DFT results

Compound & System & Method & Remark & Hf 4f7/2 core-electron binding energy (CEBE) from the adsorbate-free substrate's vacuum level on a scale anchored to one measured line [eV] \\
\hline
bare (-111) surface of monoclinic HfO$_{2}$ & surface Hf atom (bonded to 6 O, and to F of the adsorbate; 1.1 Å below the adsorbate-free surface's top heavy atom; one of 2 alike) beside intact adsorbed MoF6, adsorption density 0.76 nm⁻² & PBEsol ΔSCF on r2SCAN+rVV10 geometries & its lab check passed, but had no case like this; its calibration, in a metal, may not carry over; at best metastable, as a reacted form is lower; less sure for a transition metal in a compound & 21.47 \\
non-crystalline SiO$_{2}$ carrying 4.1 OH per nm² of surface & Hf atom (in C3H8HfN; bonded to N, and to 4 O of the surface) of the adsorbed product of the step O-H* + (O)2Hf(NEtMe)2* → (O)3Hf(NEtMe)* + HNEtMe (earlier: Hf(NEtMe)4 binds at O-H and loses NEtMe as HNEtMe, then the grafted group loses NEtMe as HNEtMe to another O-H), adsorption density 0.69 nm⁻² & r2SCAN ΔSCF on r2SCAN+rVV10 geometries & its lab check passed, but had no case like this; one small patch, and a learned potential made the glass; the surface is metastable, as it has a lower form; its calibration, in a metal, may not carry over; the product may have lower forms; less sure for a transition metal in a compound & 22.44 \\